Computed values

Q: What does r²SCAN, against HSE06's band edges give for the C_i defect in Mg2Si (Fm-3m, No. 225)?
A: The defect's donor level, below the conduction-band bottom is 0.28 eV, the defect's acceptor level, above the valence-band top is 0.36 eV and the defect's deepest level, from the nearer band edge is 0.28 eV.

Q: What does r²SCAN, against HSE06's band edges give for vanadium substituting for Si in pyrochlore O7Sc2Si2 (Fd-3m, No. 227)?
A: The defect's donor level, below the conduction-band bottom is 3.41 eV, the defect's acceptor level, above the valence-band top is 3.63 eV, the defect's deepest level, from the nearer band edge is 2.26 eV, the peak of the defect's emission is 2.45 eV and the defect's classical barrier to capture is 1.56 eV.

Q: What does r²SCAN, against HSE06's band edges give for vanadium substituting for Si in 2H-CSi?
A: The defect's donor level, below the conduction-band bottom is 1.76 eV, the depth of V's deepest level is 1.40 eV and the defect's acceptor level, above the valence-band top is 2.10 eV.

Q: What does r²SCAN, against HSE06's band edges give for the P_i defect in Lu2Mo4O15 (P21/c, No. 14)?
A: The defect's donor level, below the conduction-band bottom is 0.73 eV, the defect's acceptor level, above the valence-band top is 4.25 eV and the defect's deepest level, from the nearer band edge is 2.34 eV.

Task: estimate the r²SCAN+rVV10, against HSE06's band edges result for the B_Si defect in Ba3OSi (Pnma, No. 62).
Answer: defect's donor level, below the conduction-band bottom 0.20 eV, defect's acceptor level, above the valence-band top 0.40 eV and defect's deepest level, from the nearer band edge 0.20 eV

Task: estimate the r²SCAN, against HSE06's band edges result for the Zn_i defect in Ag2Ga2SSe3 (C2, No. 5).
Answer: defect's donor level, below the conduction-band bottom 0.35 eV and defect's deepest level, from the nearer band edge 0.35 eV

Task: estimate the r²SCAN, against HSE06's band edges result for interstitial H in CeNBr (P4/nmm) (remark: relaxed again to a c axis 13% longer than its try's).
Answer: defect's donor level, below the conduction-band bottom 0.64 eV, defect's deepest level, from the nearer band edge 0.64 eV and formation energy of interstitial H⁺ at the valence-band top -0.54 eV

Task: estimate the r²SCAN+rVV10, against HSE06's band edges result for the P_i defect in cinnabar (HgS).
Answer: defect's donor level, below the conduction-band bottom 1.20 eV, defect's acceptor level, above the valence-band top 1.14 eV and defect's deepest level, from the nearer band edge 1.07 eV

Q: What does a hydrogen-like model (on r²SCAN's band mass) give for Sb on Sn's site in rutile SnO2 (P42/mnm) (remark: a hydrogen-like estimate)?
A: The defect's donor level, below the conduction-band bottom is 0.03 eV and the defect's deepest level, from the nearer band edge is 0.03 eV.

Task: estimate the r²SCAN+rVV10, against HSE06's band edges result for interstitial P in PrTeI (Pmmn) (remark: 4f levels left out).
Answer: defect's donor level, below the conduction-band bottom 1.16 eV, defect's acceptor level, above the valence-band top 1.24 eV and defect's deepest level, from the nearer band edge 1.04 eV

Task: estimate the r²SCAN, against HSE06's band edges result for the Ti_Ga defect in Ag2Ga2S3Se (C2, No. 5).
Answer: defect's donor level, below the conduction-band bottom 0.78 eV and defect's deepest level, from the nearer band edge 0.78 eV

Task: estimate the r²SCAN, against HSE06's band edges result for the F_i defect in orthorhombic O12W3Y2 (Pbcn, No. 60).
Answer: defect's donor level, below the conduction-band bottom 4.62 eV, defect's acceptor level, above the valence-band top 1.75 eV and defect's deepest level, from the nearer band edge 1.75 eV

Q: What does r²SCAN, against HSE06's band edges give for vanadium substituting for Sc in B-type O3Sc2?
A: The defect's donor level, below the conduction-band bottom is 2.41 eV, the defect's acceptor level, above the valence-band top is 3.99 eV and the defect's deepest level, from the nearer band edge is 2.41 eV.

Q: What does a hydrogen-like model (on r²SCAN's band mass) give for the Mg_i defect in inverse spinel O4SnZn2 (Imma, No. 74) (remark: a hydrogen-like estimate)?
A: The defect's donor level, below the conduction-band bottom is 0.03 eV and the defect's deepest level, from the nearer band edge is 0.11 eV.

Task: estimate the r²SCAN, against HSE06's band edges result for interstitial Ni in Zn3TeS2 (Cc).
Answer: defect's donor level, below the conduction-band bottom 1.38 eV and defect's deepest level, from the nearer band edge 1.20 eV

Task: estimate the r²SCAN, against HSE06's band edges result for the Ag_i defect in Ruddlesden-Popper Ba2O4Zr.
Answer: defect's donor level, below the conduction-band bottom 0.65 eV, defect's acceptor level, above the valence-band top 3.95 eV and defect's deepest level, from the nearer band edge 0.89 eV

Q: What does r²SCAN, against HSE06's band edges give for the Cr_Ga defect in CdCuGaS3 (Cm, No. 8)?
A: The defect's donor level, below the conduction-band bottom is 1.11 eV, the defect's acceptor level, above the valence-band top is 1.20 eV, the defect's deepest level, from the nearer band edge is 0.31 eV, the peak of the defect's emission is 0.94 eV and the defect's classical barrier to capture is 1.31 eV.

Q: What does r²SCAN, against HSE06's band edges give for the Pd_i defect in GeS2 (I-42d, No. 122)?
A: The defect's donor level, below the conduction-band bottom is 1.91 eV and the defect's deepest level, from the nearer band edge is 1.79 eV.

Q: What does r²SCAN, against HSE06's band edges give for the Cl_i defect in CaGeO3 perovskite (Pnma, No. 62)?
A: The defect's donor level, below the conduction-band bottom is 0.81 eV and the defect's deepest level, from the nearer band edge is 1.19 eV.

Task: estimate the r²SCAN+rVV10, against HSE06's band edges result for the Ga_i defect in CFNSSn (Pnma, No. 62).
Answer: defect's donor level, below the conduction-band bottom 1.20 eV, defect's acceptor level, above the valence-band top 2.36 eV and defect's deepest level, from the nearer band edge 1.20 eV

Task: estimate the r²SCAN, against HSE06's band edges result for Fe on Ga's site in Ga3AlN4 (Cm).
Answer: defect's donor level, below the conduction-band bottom 3.05 eV, defect's acceptor level, above the valence-band top 3.23 eV and defect's deepest level, from the nearer band edge 0.68 eV

Task: estimate the r²SCAN, against HSE06's band edges result for the F_i defect in Al2O4Sn (Ama2, No. 40).
Answer: defect's donor level, below the conduction-band bottom 3.06 eV, defect's acceptor level, above the valence-band top 1.62 eV and defect's deepest level, from the nearer band edge 1.62 eV

Task: estimate the r²SCAN, against HSE06's band edges result for vanadium substituting for Sc in wolframite-type O4ScTa.
Answer: defect's donor level, below the conduction-band bottom 2.99 eV, defect's acceptor level, above the valence-band top 4.12 eV, defect's deepest level, from the nearer band edge 2.81 eV, peak of the defect's emission 1.98 eV and defect's classical barrier to capture 0.97 eV

Q: What does r²SCAN, against HSE06's band edges give for Co on Ge's site in Ag2CdGeS4 (Pna21)?
A: The defect's donor level, below the conduction-band bottom is 1.52 eV, the defect's acceptor level, above the valence-band top is 0.89 eV and the defect's deepest level, from the nearer band edge is 0.89 eV.